amorphous InGaZnO4, O atom (neighbours Ga at 1.85 Å (which has 4 O), Zn at 1.97 Å (4 O), Zn at 1.98 Å (4 O); 6.16 Å from the defect) at an O vacancy holding one H (charge 0; as H on metal; the missing O was bonded to 3 In and 1 Zn; nearest metals In at 2.1 Å, Zn at 2.3 Å, In at 2.5 Å, In at 2.8 Å and Ga at 3.0 Å) by r²SCAN (remark: a learned potential made the glass; this form is never the stable one in HSE06) → s-projected atomic spin population (PAW sphere) 0.008 electrons, p-orbital spin population in the atom's PAW sphere 0.054 electrons
amorphous In-Ga-Zn oxide (In:Ga:Zn = 1:3:6), O atom (bonded to 1 Ga and 3 Zn at 1.86 to 2.46 Å), defect-free, quenched sample 4 by r²SCAN (remark: such values missed their lab check; a learned potential made the glass) → nuclear quadrupole coupling constant C_Q of ¹⁷O -3.02 MHz, η_Q 0.75
gaseous YI, name: yttrium monoiodide by ωB97M-V//ωB97X-D3(BJ) → ΔE_relax (cation, neutral geometry → cation geometry) 0.01 eV, energy of the relaxed anion relative to the anion at the neutral geometry -0.21 eV
third intermediate in the aqueous cleavage of the Si-O bond of Si(OH)F2-OSiH3 (a cluster model of SiO2) by HF2⁻, 6 further explicit waters, etchant at 1 mol/L, associative path; at this point: adduct by ωB97M-V/SMD//B3LYP-D4 → Si-O WBO (bond to leaving group) 0.38, intrinsic atomic orbital partial charge on the central silicon atom 1.96 e, IAO-derived partial atomic charge on the O being displaced -0.85 e
SrPt3Al2 in P6/mmm, structure optimized with r2SCAN by r²SCAN → ρ₀λ product along a (constant mean free path approximation) 34.7 ×10⁻¹⁶ Ω m², c-axis ρ₀λ figure of merit in the constant-mean-free-path approximation 7.31 ×10⁻¹⁶ Ω m², resistivity × mean free path (constant MFP, based on direction-averaged conductivity) 15.4 ×10⁻¹⁶ Ω m²
adsorbed SiH3 on the Ru/Si-terminated (110) surface of CsCl-type RuSi by rev-vdW-DF2 → minimum bond length from adsorbed-species silicon to surface ruthenium 2.41 Å, minimum bond length from adsorbed-species hydrogen to surface ruthenium 1.74 Å, longest silicon-hydrogen bond length in the adsorbate 1.72 Å
hydroxylated MgO(111) (13.1 bridging OH/nm²), Ti atom (bonded to 4 Cl, and to O of the surface) of intact adsorbed TiCl4, surface concentration Γ = 1.09 nm⁻² by PBEsol ΔSCF on r²SCAN+rVV10 geometries (remark: its lab check passed, but had no case like this; its calibration, in a metal, may not carry over; a bond of the surface opens; less sure, as electrons probably drifted into a level that the hole pulls down; less sure for a transition metal in a compound) → BE(Ti 2p3/2) relative to E_vac of the surface prior to adsorption (single-line experimental calibration) 460.02 eV
HfO2:Ni (6.25 cat%) in the monoclinic P21/c phase with compensating V_O on 3.12% of sites, no applied stress, one SQS realization with cell contents Hf30Ni2O62 by r²SCAN+rVV10 (remark: not checked against measurements) → mean high-frequency relative permittivity 4.54